(101) surface of α-cristobalite SiO2 with a single-silanol density of 4.9 nm⁻², surface O atom (bonded to H and Si, and to Hf of the adsorbate; 0.2 Å below the adsorbate-free surface's top heavy atom) beside the adsorbed product of the step Ga-O-H* + HfCl4 → Ga-O-HfCl3* + HCl (earlier: GaMe3 binds at O-H and loses Me as CH4, then H2O replaces the grafted group's Me with OH, releasing CH4 (twice)), 0.61 nm⁻² coverage by r²SCAN+rVV10 (remark: the product may have lower forms) → interatomic distance between bonded O and H atoms 0.98 Å, interatomic distance between bonded O and Si atoms 1.67 Å, interatomic distance of the O-Hf bond (substrate to adsorbate) 2.47 Å
hydroxylated α-Al2O3(0001) slab carrying 15.3 bridging OH groups per square nanometer of surface, surface O atom (bonded to H and Al, and to Ta of the adsorbate; donating an H bond to O; 0.8 Å above the adsorbate-free surface's top heavy atom) beside intact adsorbed TaCl5, 0.73 nm⁻² coverage by r²SCAN+rVV10 (remark: a bond of the surface opens) → interatomic distance between bonded O and H atoms 1.00 Å, interatomic distance between bonded O and Al atoms 2.20 Å, interatomic distance of the O-Ta bond (substrate to adsorbate) 2.03 Å, H···O hydrogen-bond length (as donor) 1.75 Å